Simulation summary

* HfVW2 [F-43m]: r2SCAN (remark: doubtful: two programs disagree under PBEsol) electron-phonon coupling strength λ 0.649